Calculated properties

When the (110) surface of GaAs (F-43m) is measured, the electron affinity is 4 eV ((110) face, disordered oxygen-covered surface, in UHV). The (110) surface of zinc-blende GaAs (F-43m) (10.2 Å film) was studied in PBE, where its E$_{vac}$ − E$_{CBM}$ equals 4.08 eV. Within LDA, a sheet of In$_{2}$GaS$_{3}$ (remark: doubtful: the cell and its end members may not have kept one structure) is found to have a ΔE$_{mix}$ vs. isostructural 2D InS and 2D GaS of 6.442 meV atom⁻¹. CdHg3S4 (P-43m) was studied in HSE06, where its calculated electronic band gap equals 0.57 eV. Within MACE-MPA-0+D3(BJ) (machine-learned potential), Mg$_{6}$SeTe$_{5}$ (Cm, monoclinic) is found to have an enthalpy of formation of -0.88 eV atom⁻¹. Within PET-MAD-S 1.6 (machine-learned potential), Li$_{5}$Zn (P-62m, hexagonal) (remark: doubtful: the cell and its end members may not have kept one structure) is found to have a ΔH$_{mix}$ from the P63/mmc end members Li and Zn of -53.46 meV atom⁻¹. Within LDA, carbon incorporated on the nitrogen sublattice (site 2 of 2) in TaNbN (P31m, trigonal) (1 in 9) (remark: doubtful: it includes the strain energy of another functional's geometry) is found to have a substitution energy E$_{sub}$ of 2.13 eV. KGaF4 (I-4m2) was studied in PET-MAD-S 1.6 (machine-learned potential), where its elastic stiffness c44 equals 15.98 GPa, its Poisson's ratio (Voigt–Reuss–Hill average) equals 0.272, its polycrystalline longitudinal sound velocity equals 3.863 km s⁻¹, its transverse wave speed c$_{T}$ in a polycrystalline solid equals 2.162 km s⁻¹ and its θ$_{D}$^el equals 286.2 K. When undoped HgS (hexagonal, P3121) is measured, the band gap is 2.0 eV (300 K). Selenium incorporated on the sulfur sublattice in α-HgS (1 in 12) was studied in HSE06@PBE, where its calculated max. energy gap near E$_{F}$ equals 1.848 eV and its calculated gap between the highest occupied and lowest unoccupied levels equals 1.848 eV. Within LDA, the (11-20) surface of InAlN2 (P3m1) (9.8 Å film) is found to have a valence band maximum below the vacuum level of 5.56 eV. Within PET-OMAD-S (machine-learned potential), Y2ScInAl8N12 (Cm) is found to have a transverse wave speed c$_{T}$ in a polycrystalline solid of 4.368 km s⁻¹ and a θ$_{D}$^el of 633.8 K. Within RPBE, the (1 1 0) surface of 3C-AlN (9.3 Å film) is found to have a surface energy per unit area of 2.04 J m-2. Within revTPSS, CaBe2Ge2 (P4/nmm) is found to have a mean density of states in a window of roughly ±0.4 eV centred on E$_{F}$ of 0.145 states/eV per atom. Within PBE, the (11-20) surface of AlB2-type MgB$_{2}$ (7.7 Å film) is found to have a workfunction of 4.41 eV. Within HSE06@PBE, the (0 0 1) surface of rock-salt MgS (12.9 Å film) is found to have a valence band maximum below the vacuum level of 6.16 eV. ZrTiPt$_{2}$Te$_{8}$ (P2/m, monoclinic) was studied in rSCAN (remark: doubtful: it includes the strain energy of another functional's geometry), where its enthalpy of formation equals -0.67 eV atom⁻¹. The (0 0 1) surface of Ni$_{3}$In$_{2}$Bi$_{2}$ (C2/m, monoclinic) (10.2 Å film) was studied in r²SCAN, where its workfunction equals 4.27 eV. Within RPBE, Pd$_{3}$IrCo$_{6}$ (Pm, monoclinic) is found to have a mean density of states in a window of roughly ±0.4 eV centred on E$_{F}$ of 1.066 states/eV per atom, an electron spin polarization in an energy window around E$_{F}$ of -57.15 % and a largest local spin magnetic moment μ$_{spin}$ of 1.919 μB. Within r²SCAN, a neutral Ge vacancy in GeSi2O6 (C2) (36-atom cell) is found to have an average outward displacement of the defect's nearest neighbors of -0.028 Å and a maximum host-atom displacement of 0.380 Å. Within PBEsol, a neutral Zr-on-Si antisite (site 1 of 2) in HfZrSi2O8 (I-4m2) (36-atom cell, from the pure elements) is found to have an E$_{form}$ of 1.65 eV. The (100) surface of TiNiSi2 (Pmmn) (7.7 Å film) was studied in LDA, where its workfunction equals 4.82 eV. The (100) surface of Sr2LaTaAs4 (C2/m) (14.3 Å film) was studied in PBE, where its nearest-neighbor distance averaged over all atoms equals 2.803 Å, its slab thickness between the outermost nuclei equals 13.23 Å and its minimum interatomic distance equals 2.582 Å. Within PBE, the (0001) surface of low quartz (SiO$_{2}$) (5.5 Å film) is found to have a nearest-neighbor distance averaged over all atoms of 1.581 Å, a slab thickness between the outermost nuclei of 4.667 Å and a minimum interatomic distance of 1.524 Å. A sheet of WSeTe (P6$_{3}$mc, hexagonal) (2 layers) was studied in r²SCAN+D3(BJ), where its nearest-neighbor distance averaged over all atoms equals 2.602 Å, its thickness d from the bottommost to the topmost atom equals 10.29 Å and its avg. interlayer spacing equals 6.824 Å. Within rev-vdW-DF2, Sb$_{3}$GaS$_{4}$Te$_{2}$ (Cm, monoclinic) is found to have an average electron effective mass of 0.27 m0. Within LAK, the (0 1 0) surface of Sc$_{4}$AlN$_{5}$ (Immm, orthorhombic) (8.9 Å film) is found to have an E$_{vac}$ − E$_{CBM}$ of 2.90 eV. Within PBE+D3(BJ), a sheet of NbMo$_{2}$S$_{3}$Se$_{3}$ (Cm, monoclinic) (2 layers) is found to have a calculated electronic band gap of 0.00 eV. Within r²SCAN, ZnGaPS (R3m, rhombohedral) is found to have an a of 3.833 Å and a length of lattice vector c of 18.84 Å. Within PBE, neutral antisite iridium on the tungsten sublattice (site 2 of 2) in W$_{2}$RuIrO$_{8}$ (Cmm2, orthorhombic) (24-atom cell) (remark: doubtful: the average over energy may be far from the value at the Fermi level itself, and can even change the other way) is found to have a mean density of states in a window of roughly ±0.4 eV centred on E$_{F}$ of 0.300 states/eV per atom. Within r²SCAN, a (100) film of TaWMo (about 8 Å thick (on the ordered crystal's own axes), with Nb for the outermost Mo) is found to have a workfunction of 3.96 eV. The (11-20) surface of InGaNAs (R3m) (7.6 Å film) was studied in PBE, where its surface energy per unit area equals 0.52 J m-2. TeSe$_{2}$ (P1, triclinic) was studied in PBE+D3 (remark: doubtful: it includes the strain energy of another functional's geometry), where its ΔH$_{mix}$ from the P3121 end members Te and Se equals -19.86 meV atom⁻¹. Within r²SCAN+SOC, Cl substituting for Te in a sheet of TiSTe (1 in 12) (remark: doubtful: it includes the strain energy of another functional's geometry) is found to have a substitution energy E$_{sub}$ of -1.26 eV.